{"compound": "anatase cell of 8 TiO2 units in which gadolinium replaces 1 of the titanium atoms and fluorine replaces 1 of the oxygen atoms", "system": "lowest-energy arrangement identified, unstressed, Cm, a ≤ b in the ideal anatase setting", "method": "r²SCAN+rVV10", "remark": "not checked against measurements; the cell is polar, so this may be a frozen ferroelectric's response; includes local shifts around the defects", "ionic polarization calculated from formal charges [μC/cm²]": 5.6}
{"compound": "perovskite SrTiO3 with 1 Ba for Sr in 4 formula units", "system": "(001) film at -2% biaxial strain, space group Cmm2, pseudocubic axes a ≤ b", "method": "r²SCAN+rVV10", "remark": "not checked against measurements; for one orientation of the dopants; the cell is polar, so this may be a frozen ferroelectric's response; its symmetry isn't settled; omits the quantum motion that keeps real SrTiO3 non-polar; includes local shifts around the defects", "ionic polarization calculated from formal charges [μC/cm²]": 22.7}
{"compound": "CdTiO3 (perovskite)", "system": "stress-free, space group Pna21, pseudocubic axes a ≤ b ≤ c", "method": "LDA", "remark": "not checked against measurements; the cell is polar, so this may be a frozen ferroelectric's response", "ionic polarization calculated from formal charges [μC/cm²]": 11.6}
{"compound": "periodic (001) heterostructure of rutile-structured TiO2 and SnO2", "system": "period of 3 + 3 cation planes, relaxed to zero stress, Amm2 symmetry, axes referred to ideal rutile with a ≤ b", "method": "LDA", "remark": "not checked against measurements; the cell is polar, so this may be a frozen ferroelectric's response; undoped rutile TiO2 comes out much too soft", "ionic polarization calculated from formal charges [μC/cm²]": 6.7}
{"compound": "perovskite SrTiO3/CaTiO3 (111) superlattice", "system": "1 and 1 cation planes in turn, stress-free, space group Pmn21, pseudocubic axes a ≤ b ≤ c", "method": "PBEsol", "remark": "not checked against measurements; the cell is polar, so this may be a frozen ferroelectric's response; omits the quantum motion that keeps real SrTiO3 non-polar", "ionic polarization calculated from formal charges [μC/cm²]": 10.1}
{"compound": "8-formula-unit BaTiO3 perovskite supercell with 3 Hf substituted for Ti", "system": "single SQS, zero stress, space group Cm, pseudocubic a ≤ b ≤ c", "method": "LDA", "remark": "not checked against measurements; the cell is polar, so this may be a frozen ferroelectric's response; includes local shifts around the defects", "ionic polarization calculated from formal charges [μC/cm²]": 15.2}
{"compound": "rutile TiO2", "system": "(110) film strained 50% of the way to the lattice of IrO2, space group Cmm2, the ideal rutile cell's axes a ≤ b", "method": "r²SCAN+rVV10", "remark": "not checked against measurements; the cell is polar, so this may be a frozen ferroelectric's response; undoped rutile TiO2 comes out much too soft", "ionic polarization calculated from formal charges [μC/cm²]": 22.4}
{"compound": "perovskite PbTiO3", "system": "(001) film at -2% biaxial strain, space group P4mm, pseudocubic axes a ≤ b", "method": "r²SCAN+rVV10", "remark": "not checked against measurements; the cell is polar, so this may be a frozen ferroelectric's response", "ionic polarization calculated from formal charges [μC/cm²]": 55.8}
{"compound": "8-formula-unit SrTiO3 perovskite supercell with 4 Ba substituted for Sr", "system": "one quasi-random cell, (001) film at +1% biaxial strain, space group Ama2, pseudocubic axes a ≤ b", "method": "LDA", "remark": "not checked against measurements; for one orientation of the dopants; the cell is polar, so this may be a frozen ferroelectric's response; omits the quantum motion that keeps real SrTiO3 non-polar; includes local shifts around the defects", "ionic polarization calculated from formal charges [μC/cm²]": 18.7}
{"compound": "perovskite SrTiO3 with 3 Ba for Sr in 4 formula units", "system": "lowest arrangement found, (001) film at +3% biaxial strain, space group Pmm2, pseudocubic axes a ≤ b", "method": "r²SCAN+rVV10", "remark": "not checked against measurements; for one orientation of the dopants; the cell is polar, so this may be a frozen ferroelectric's response; omits the quantum motion that keeps real SrTiO3 non-polar; includes local shifts around the defects", "ionic polarization calculated from formal charges [μC/cm²]": 32.1}
{"compound": "rutile-structured TiO2 with 1 magnesium substituted for titanium and 1 missing oxygen atom per 8 formula units", "system": "most stable candidate in the search, -2% biaxially strained (110) layer with Cm symmetry, rutile prototype axes with b ≥ a", "method": "LDA", "remark": "not checked against measurements; for one orientation of the dopants; the cell is polar, so this may be a frozen ferroelectric's response; undoped rutile TiO2 comes out much too soft; includes local shifts around the defects", "ionic polarization calculated from formal charges [μC/cm²]": 15.8}
{"compound": "Ruddlesden-Popper phase Ca3Ti2O7", "system": "(001) film at -2% biaxial strain, space group Cmc21, the ideal Ruddlesden-Popper cell's axes a ≤ b", "method": "PBEsol", "remark": "not checked against measurements; the cell is polar, so this may be a frozen ferroelectric's response", "ionic polarization calculated from formal charges [μC/cm²]": 7.3}
{"compound": "anatase-type TiO2 with Ti-site co-doping by 1 La and 1 Sb per 8 formula units", "system": "most stable arrangement identified, P1 cell fully relaxed at 0 GPa, ideal anatase axis convention with a ≤ b", "method": "PBEsol", "remark": "not checked against measurements; the cell is polar, so this may be a frozen ferroelectric's response; includes local shifts around the defects", "ionic polarization calculated from formal charges [μC/cm²]": 11.5}
{"compound": "rutile-structured TiO2 with Sc-for-Ti and Cl-for-O substitutions (1 and 1, respectively, per 8-f.u. supercell)", "system": "lowest-energy arrangement identified, zero stress, space group Cm (No. 8), axes of the ideal rutile cell with a ≤ b", "method": "r²SCAN+rVV10", "remark": "not checked against measurements; the cell is polar, so this may be a frozen ferroelectric's response; undoped rutile TiO2 comes out much too soft; includes local shifts around the defects", "ionic polarization calculated from formal charges [μC/cm²]": 16.0}
{"compound": "anatase TiO2 with 1 Sc for Ti and 1 Sb for Ti in 8 formula units", "system": "lowest arrangement found, stress-free, space group Cm, the ideal anatase cell's axes a ≤ b", "method": "PBEsol", "remark": "not checked against measurements; the cell is polar, so this may be a frozen ferroelectric's response; includes local shifts around the defects", "ionic polarization calculated from formal charges [μC/cm²]": 1.8}
{"compound": "anatase TiO2 with 1 Y for Ti and 1 interstitial Li in 8 formula units", "system": "lowest arrangement found, stress-free, space group P1, the ideal anatase cell's axes a ≤ b", "method": "r²SCAN+rVV10", "remark": "not checked against measurements; functionals give different space groups; the cell is polar, so this may be a frozen ferroelectric's response; includes local shifts around the defects", "ionic polarization calculated from formal charges [μC/cm²]": 12.8}
{"compound": "SrHfO3 (perovskite, 8 f.u. cell, 1 Nb in place of Hf, 1 N in place of O)", "system": "stress-free P1 cell, most stable ordering found, pseudocubic frame with a ≤ b ≤ c", "method": "LDA", "remark": "not checked against measurements; the cell is polar, so this may be a frozen ferroelectric's response; includes local shifts around the defects", "ionic polarization calculated from formal charges [μC/cm²]": 4.0}
{"compound": "a (111) superlattice of perovskite SrTiO3 and CaTiO3", "system": "1 and 3 cation planes in turn, stress-free, space group P21, pseudocubic axes a ≤ b ≤ c", "method": "r²SCAN+rVV10", "remark": "not checked against measurements; functionals disagree on how polar it is; the cell is polar, so this may be a frozen ferroelectric's response; omits the quantum motion that keeps real SrTiO3 non-polar", "ionic polarization calculated from formal charges [μC/cm²]": 6.1}
{"compound": "perovskite-phase SrTiO3 with 1 yttrium and 1 niobium co-substituted for titanium in every 4 formula units", "system": "stress-free P1 cell, most stable ordering found, pseudocubic frame with a ≤ b ≤ c", "method": "LDA", "remark": "not checked against measurements; the cell is polar, so this may be a frozen ferroelectric's response; omits the quantum motion that keeps real SrTiO3 non-polar; includes local shifts around the defects", "ionic polarization calculated from formal charges [μC/cm²]": 20.1}
{"compound": "a (101) superlattice of rutile TiO2 and SiO2", "system": "1 and 3 cation planes in turn, stress-free, space group P21, the ideal rutile cell's axes", "method": "PBEsol", "remark": "not checked against measurements; functionals disagree on how polar it is; the cell is polar, so this may be a frozen ferroelectric's response; undoped rutile TiO2 comes out much too soft", "ionic polarization calculated from formal charges [μC/cm²]": 7.9}
{"compound": "rutile-structured TiO2 with 2 aluminum substituted for titanium and 1 missing oxygen atom per 24 formula units", "system": "lowest arrangement found, stress-free, space group Amm2, the ideal rutile cell's axes a ≤ b", "method": "LDA", "remark": "not checked against measurements; functionals disagree on whether it's polar; the cell is polar, so this may be a frozen ferroelectric's response; undoped rutile TiO2 comes out much too soft; includes local shifts around the defects", "ionic polarization calculated from formal charges [μC/cm²]": 2.8}
{"compound": "CaTiO3 (perovskite)", "system": "(110) film at +2% biaxial strain, space group Pna21, pseudocubic axes a ≤ b", "method": "PBEsol", "remark": "not checked against measurements; the cell is polar, so this may be a frozen ferroelectric's response", "ionic polarization calculated from formal charges [μC/cm²]": 15.5}
{"compound": "rutile-type TiO2 with 4 Ge substituted for Ti per 8 formula units", "system": "single SQS, zero stress, space group Cm, ideal rutile axes with a ≤ b", "method": "LDA", "remark": "not checked against measurements; the cell is polar, so this may be a frozen ferroelectric's response; undoped rutile TiO2 comes out much too soft; includes local shifts around the defects", "ionic polarization calculated from formal charges [μC/cm²]": 4.6}
{"compound": "SrTiO3 (perovskite, 4 f.u. cell, 1 Al in place of Ti, 1 F in place of O)", "system": "stress-free P4 cell, most stable ordering found, pseudocubic frame with a ≤ b ≤ c", "method": "r²SCAN+rVV10", "remark": "not checked against measurements; the cell is polar, so this may be a frozen ferroelectric's response; omits the quantum motion that keeps real SrTiO3 non-polar; includes local shifts around the defects", "ionic polarization calculated from formal charges [μC/cm²]": 10.0}
{"compound": "perovskite CaTiO3 with 1 Ca vacancy and 1 O vacancy in 8 formula units", "system": "lowest arrangement found, stress-free, space group P1, pseudocubic axes a ≤ b ≤ c", "method": "PBEsol", "remark": "not checked against measurements; functionals give different space groups; the cell is polar, so this may be a frozen ferroelectric's response; includes local shifts around the defects", "ionic polarization calculated from formal charges [μC/cm²]": 18.6}
{"compound": "rutile-structured TiO2 with Ti-site co-substitution of 1 Al and 1 P per 8-f.u. supercell", "system": "most stable ordering identified (P1), optimized at zero stress, undistorted rutile axes labeled so that a ≤ b", "method": "PBEsol", "remark": "not checked against measurements; the cell is polar, so this may be a frozen ferroelectric's response; undoped rutile TiO2 comes out much too soft; includes local shifts around the defects", "ionic polarization calculated from formal charges [μC/cm²]": 28.1}
{"compound": "rutile-structured TiO2 with Ti-site co-substitution of 1 Mg and 2 Sb per 8-f.u. supercell", "system": "most stable configuration found, fully relaxed cell, orthorhombic Imm2, parent rutile axes with a ≤ b", "method": "PBEsol", "remark": "not checked against measurements; the cell is polar, so this may be a frozen ferroelectric's response; its symmetry isn't settled; undoped rutile TiO2 comes out much too soft; includes local shifts around the defects", "ionic polarization calculated from formal charges [μC/cm²]": 5.3}
{"compound": "anatase-type TiO2 with Ti-site co-doping by 1 Be and 1 W per 8 formula units", "system": "most stable arrangement identified, P1 cell fully relaxed at 0 GPa, ideal anatase axis convention with a ≤ b", "method": "PBEsol", "remark": "not checked against measurements; the cell is polar, so this may be a frozen ferroelectric's response; includes local shifts around the defects", "ionic polarization calculated from formal charges [μC/cm²]": 12.6}
{"compound": "anatase-type TiO2 with Ti-site co-doping by 2 Y and 1 Mo per 8 formula units", "system": "most stable arrangement identified, P1 cell fully relaxed at 0 GPa, ideal anatase axis convention with a ≤ b", "method": "LDA", "remark": "not checked against measurements; the anatase cell is partly reconstructed; the cell is polar, so this may be a frozen ferroelectric's response; includes local shifts around the defects", "ionic polarization calculated from formal charges [μC/cm²]": 10.8}
{"compound": "rutile-structured TiO2 with 2 aluminum substituted for titanium and 1 missing oxygen atom per 16 formula units", "system": "lowest-energy configuration found, (100) film under +1% biaxial strain, space group P1, ideal rutile axes", "method": "r²SCAN+rVV10", "remark": "not checked against measurements; the rutile cell can't hold a distortion that may lower it; the cell is polar, so this may be a frozen ferroelectric's response; undoped rutile TiO2 comes out much too soft; includes local shifts around the defects", "ionic polarization calculated from formal charges [μC/cm²]": 9.7}
{"compound": "rutile TiO2 with 5 Zr for Ti in 8 formula units", "system": "one quasi-random cell, stress-free, space group Imm2, the ideal rutile cell's axes a ≤ b", "method": "r²SCAN+rVV10", "remark": "not checked against measurements; the cell is polar, so this may be a frozen ferroelectric's response; undoped rutile TiO2 comes out much too soft; includes local shifts around the defects", "ionic polarization calculated from formal charges [μC/cm²]": 11.6}
{"compound": "Sc-doped anatase TiO2 with 1 Sc on the Ti sublattice and 1 Li at interstitial sites per 8 f.u.", "system": "most stable arrangement identified, P1 cell fully relaxed at 0 GPa, ideal anatase axis convention with a ≤ b", "method": "PBEsol", "remark": "not checked against measurements; functionals give different space groups; the cell is polar, so this may be a frozen ferroelectric's response; includes local shifts around the defects", "ionic polarization calculated from formal charges [μC/cm²]": 3.6}